First-principles data

Task: estimate the HSE06-D3(BJ)//r²SCAN+rVV10 result for an inhibitor layer of (dimethylamino)trimethylsilane (bound by SiMe3(NMe2) + H* → SiC3H9* + C2H7N) on OH-covered m-HfO₂(1̄11) (terminal hydroxyls: 2.3 nm⁻², bridging hydroxyls: 2.3 nm⁻²) (1.31 nm² supercell) (remark: r2SCAN+rVV10 missed its lab check on layers' densities and losses).
Answer: reaction energy per added molecule (from 0 to 0.8 per nm²) -1.20 eV

Q: What does RPBE//r²SCAN+rVV10 give for the reaction C4H7O* + H2O → C4H8O + OH* at a full inhibitor layer of butanoic acid (bound by nPrCOOH → C4H7O* + O* + ½ H2; 4.0 per nm²) on W(110) (clean surface) (1.48 nm² supercell) (remark: r2SCAN+rVV10 missed its lab check on layers' densities and losses)?
A: The activation barrier (from the adsorbed state) is 0.59 eV, the transition-state energy (relative to the separated reactants) is 0.88 eV, the reaction energy (from the separated reactants to the adsorbed products) is -0.27 eV, the reaction energy (from the separated reactants to the separated products) is -0.11 eV and the desorption energy of the gaseous product is 0.16 eV.

Q: What does r²SCAN+rVV10 give for the reaction HfCp(NMe2)3 → C11H22HfN3* + H* (by C-H scission; HfCp(NMe2)3 = (cyclopentadienyl)tris(dimethylamido)hafnium) at a full inhibitor layer of benzenethiol (bound by PhSH → C6H5S* + ½ H2; 1.9 per nm²), less one molecule per cell, on Ru(0001) (clean surface) (1.57 nm² supercell) (remark: an unconfirmed saddle; the inhibitors move aside, over an unknown barrier)?
A: The reacting C-H distance at the transition state is 1.48 Å, the reacting H-Ru distance at the transition state is 1.68 Å and the reacting C-Ru distance at the transition state is 2.31 Å.

Task: estimate the transition-state theory on rev-vdW-DF2//r²SCAN+rVV10 result for the reaction [C8H17O3P]H* + RuO4 → [C8H17O3P]RuO3(OH)* at a full inhibitor layer of octylphosphonic acid (bound by OctPO3H2 → PC8H18O3* + ½ H2; 5.4 per nm²), less one molecule per cell, on Cu(111) (clean surface) (cell footprint 1.48 nm², gas pressure set to 10 Pa) (remark: not checked against measurements; from a constrained structure, not a true saddle; the rate leaves out the wait in a deeper state, so may be far too fast; the reference layer relaxed to a lower form; the top may be a constrained point on the way into the layer; with estimated vibrations).
Answer: log10 of the net rate per site in s⁻¹, ignoring competing reactions (150 °C) -1.5, log10 of the net rate per site in s⁻¹, ignoring competing reactions (250 °C) -1.1 and log10 of the net rate per site in s⁻¹, ignoring competing reactions (350 °C) -1.2

Q: What does rev-vdW-DF2//r²SCAN+rVV10 give for MoO2Cl2 adsorbed on a full inhibitor layer of methanethiol (bound by MeSH → CH3S* + ½ H2; 6.2 per nm²), less one molecule per cell, on bare TiN(100) (1.78 nm² cell) (remark: not checked against measurements)?
A: The molecular adsorption energy (negative if bound) is -1.42 eV.

Q: What does transition-state theory on ωB97M-V//r²SCAN+rVV10 give for dicarbonyl(methylcyclopentadienyl)(nitrosyl)molybdenum adsorbed on a full inhibitor layer of (dimethylamino)trimethylsilane (bound by SiMe3(NMe2) + H* → SiC3H9* + C2H7N; 2.8 per nm²), less one molecule per cell, on amorphous SiO₂ film surface with an areal OH density of 4.1/nm² (1.45 nm² supercell) (remark: not checked against measurements; one patch of a glass that a learned potential made; the slab has a lower form; with estimated vibrations)?
A: The Arrhenius activation energy of molecular desorption (250 °C) is 0.67 eV, the log10 of the rate constant of molecular desorption in s⁻¹ (150 °C) is 9.9, the log10 of the rate constant of molecular desorption in s⁻¹ (250 °C) is 11.4 and the log10 of the rate constant of molecular desorption in s⁻¹ (350 °C) is 12.4.

Task: estimate the transition-state theory on optB88-vdW//r²SCAN+rVV10 result for the reaction Ru(PhEt)(Et-chd) → Ru(PhEt)* + Et-chd (Ru(PhEt)(Et-chd) = (1-ethyl-1,4-cyclohexadiene)(ethylbenzene)ruthenium) on a-Si₃N₄ with 4.3 F/nm² and 4.3 NH/nm² (cell footprint 1.16 nm², gas pressure set to 10 Pa) (remark: r2SCAN+rVV10 missed its lab check on sticking probabilities; a higher saddle may lie on the way; a lower path may exist; an approximate top, which may be no true saddle; crowded by its periodic images; its edge-sharing tetrahedra may be unusually reactive; one patch of a glass that a learned potential made; the slab has a lower form).
Answer: Arrhenius activation energy of the reaction from the adsorbed state (250 °C) 1.96 eV and log10 of the rate constant of the reaction from the adsorbed state in s⁻¹ (250 °C) -5.1

Q: What does transition-state theory on optB88-vdW//r²SCAN+rVV10 give for tricarbonyl(trimethylenemethane)ruthenium adsorbed on a full inhibitor layer of aniline (bound by aniline → C6H6N* + H*; 2.7 per nm²), less one molecule per cell, on bare amorphous Al2O3 (1.11 nm² cell) (remark: not checked against measurements; one patch of a glass that a learned potential made; with estimated vibrations)?
A: The Arrhenius activation energy of molecular desorption (250 °C) is 1.08 eV, the log10 of the rate constant of molecular desorption in s⁻¹ (150 °C) is 4.7, the log10 of the rate constant of molecular desorption in s⁻¹ (250 °C) is 7.2 and the log10 of the rate constant of molecular desorption in s⁻¹ (350 °C) is 8.8.

Task: estimate the transition-state theory on optB88-vdW//r²SCAN+rVV10 result for the reaction HfCl4 → HfCl3* + Cl* at a full inhibitor layer of (dimethylamino)trimethylsilane (bound by SiMe3(NMe2) + H* → SiC3H9* + C2H7N; 3.4 per nm²), less one molecule per cell, on amorphous InGaZnO4 with 6.9 OH per nm² (1.16 nm² cell, gas at 10 Pa) (remark: not checked against measurements; from a constrained structure, not a true saddle; one patch of a glass that a learned potential made; the slab has a lower form; the top may be a constrained point on the way into the layer; with estimated vibrations).
Answer: Arrhenius activation energy of the reaction from the adsorbed state (250 °C) 0.12 eV and log10 of the reverse rate constant in s⁻¹ (250 °C) -0.1

Q: What does HSE06-D3(BJ)//r²SCAN+rVV10 give for the reaction RuCpEt(CO)2 → Ru(C5H5)Et(CO)* + CO (RuCpEt(CO)2 = dicarbonyl(cyclopentadienyl)(ethyl)ruthenium) on Co native oxide surface model: wurtzite CoO(0001), 5.7 OH/nm², all bridging (1.40 nm² supercell) (remark: not checked against measurements; other bonds change too)?
A: The reaction energy (from the separated reactants to the separated products) is 0.89 eV and the desorption energy of the gaseous product is 0.09 eV.